crystal & symmetry & case & method & remark & result \\
\hline
Pd$_6$Ca$_2$As$_3$ (10$\bar{1}$0) & P$\bar{6}$2m, No. 189 & d$_{slab}$ = 12.6 Å & hybrid DFT (HSE06) & - & WF 3.96 eV \\
CrIrAl2 & Fm-3m & (110) surface, 6.4 Å film & DFT (r2SCAN) & - & density of states N(E) averaged over approximately E$_F$ ± 0.2 eV 0.464 states/eV per atom; largest local magnetic moment (spin contribution) 3.737 μ_B \\
InRu$_3$Nb$_2$ (110) & P4/mmm, No. 123 & d$_{slab}$ = 6.7 Å & DFT (r2SCAN) & - & density of states N(E) averaged over approximately E$_F$ ± 0.2 eV 0.641 states/eV per atom \\
Nb$_3$ZrC$_2$N$_2$ & P4/mmm, No. 123 & Zr-site Ti, sublattice concentration 1/4 & SevenNet-0 (machine-learned potential) & - & energy of substitution 0.16 eV \\
Au2Zn3 & P-3m1 & Ni substituting for Au, 1 in 18 & DFT (PBEsol) & - & energy of substitution 0.28 eV \\
Zr$_{10}$Si$_7$ & P$\bar{3}$1m, No. 162 & - & DFT (PBEsol) & - & density of states N(E) averaged over approximately E$_F$ ± 0.4 eV 0.613 states/eV per atom \\
Sb$_2$Te$_3$ (100) & Fdd2, No. 43 & d$_{slab}$ = 9.9 Å & DFT (r2SCAN) & doubtful: it includes the strain energy of another functional's geometry & γ$_{surf}$ 0.26 J/m² \\
HfTaS2Se2 & Cm & sheet, 2 layers & HSE06+D3(BJ) & - & density of states N(E) averaged over approximately E$_F$ ± 0.2 eV 0.273 states/eV per atom \\
SnPb$_2$S$_2$Se (10$\bar{1}$0) & P$\bar{3}$m1, No. 164 & d$_{slab}$ = 10.9 Å & r2SCAN+rVV10 & doubtful: it includes the strain energy of another functional's geometry & γ$_{surf}$ 0.45 J/m² \\
delta′-Ti$_2$N (101) & - & d$_{slab}$ = 3.7 Å & hybrid DFT (HSE06) & doubtful: it includes the strain energy of another functional's geometry & γ$_{surf}$ 2.58 J/m² \\
Pd10CdNi & C2/m & - & hybrid DFT (HSE06) & - & net spin moment 0.32 Bohr magnetons per atom \\
Cu$_6$NiCo & P3m1, No. 156 & - & DFT (PBEsol) & without LO-TO splitting & top zone-centre optical mode 281 cm⁻¹ \\
SnPt$_6$Mg & P4/mmm, No. 123 & neutral Sn vacancy defect, 32-atom supercell & r2SCAN+SOC & - & density of states N(E) averaged over approximately E$_F$ ± 0.4 eV 0.711 states/eV per atom \\
InBr & Cmcm, No. 63 & In-site Zn, sublattice concentration 1/12 & DFT (PBEsol) & doubtful & net spin magnetic moment per cell 0.270 μ_B; largest local magnetic moment (spin contribution) 0.053 μ_B \\
Pd$_3$Pt$_4$Ir (100) & I4/mmm, No. 139 & d$_{slab}$ = 5.8 Å & hybrid DFT (HSE06) & doubtful: it includes the strain energy of another functional's geometry & γ$_{surf}$ 2.02 J/m² \\
In3P2As & C2 & (100) surface, 6.3 Å film & DFT (r2SCAN) & - & computed electronic band gap 0.91 eV \\
La2Ir3RhGe4 & P-4m2 & neutral Ir-on-Ge antisite (site 3 of 3), 30-atom cell, from the pure elements & r2SCAN-L & doubtful: it includes the strain energy of another functional's geometry & ΔE$_f$ 1.81 eV \\
Sn$_2$LaBa$_3$O$_9$ & P$\bar{3}$m1, No. 164 & Sn-site Ga, sublattice concentration 1/4 & MACE-MPA-0 (machine-learned potential) & - & energy of substitution 1.54 eV \\
WCa$_2$O$_5$ (001) & C2, No. 5 & d$_{slab}$ = 10.7 Å & DFT (PBEsol) & - & EA 2.05 eV \\
NbMo2WIr8Al4 & I4/mmm & - & DFT (PBEsol) & - & ΔH$_f$ -0.68 eV atom⁻¹ \\
HfCu$_2$S$_3$ (010) & P2$_1$/m, No. 11 & d$_{slab}$ = 9.1 Å & HISS & - & EA 4.55 eV \\
In$_4$PdLa (110) & Cmcm, No. 63 & d$_{slab}$ = 4.4 Å & hybrid DFT (HSE06) & - & density of states N(E) averaged over approximately E$_F$ ± 0.2 eV 0.549 states/eV per atom \\
AlIrFeMn & R3m, No. 160 & Fe-site Zn, sublattice concentration 1/8 & DFT (r2SCAN) & - & density of states N(E) averaged over approximately E$_F$ ± 0.4 eV 0.607 states/eV per atom; spin polarization near the Fermi level -16.87 %; net spin magnetic moment per cell 12.48 μ_B; largest local magnetic moment (spin contribution) 3.479 μ_B \\
Co$_2$CaSi$_2$N & I4/mmm, No. 139 & N-site O, sublattice concentration 1/5 & DFT (r2SCAN) & - & energy of substitution -2.19 eV \\
Rh$_3$Cr & P6$_3$/mmc, No. 194 & - & DFT (r2SCAN) & - & density of states N(E) averaged over approximately E$_F$ ± 0.2 eV 1.086 states/eV per atom; spin polarization near the Fermi level 25.49 %; largest local magnetic moment (spin contribution) 2.846 μ_B \\
Sn$_2$VO$_6$ & C2/m, No. 12 & - & DFT (r2SCAN) & - & volume 11.8 A^3/atom \\
Heusler SnPd$_2$Ti & Fm$\bar{3}$m, No. 225 & - & r2SCAN+D3(BJ) & - & ΔH$_f$ -0.64 eV atom⁻¹ \\
In$_2$La$_4$O & I4/mmm, No. 139 & - & hybrid DFT (HSE06) & - & volume 30.2 A^3/atom \\
Cr$_2$Ti$_2$C$_3$N (11$\bar{2}$0) & R$\bar{3}$m, No. 166 & d$_{slab}$ = 4.4 Å & HISS & - & computed electronic band gap 0.00 eV \\
Sn$_2$AuPdNi$_8$ & P$\bar{1}$, No. 2 & - & AM05 & doubtful: it includes the strain energy of another functional's geometry & ΔH$_f$ -0.06 eV atom⁻¹ \\
InCuCl$_4$ & I$\bar{4}$, No. 82 & - & DFT (LDA) & doubtful: it includes the strain energy of another functional's geometry & ΔH$_f$ -0.99 eV atom⁻¹ \\
PtRuTa$_2$ & C2/m, No. 12 & - & DFT (r2SCAN) & - & volume 16.1 A^3/atom \\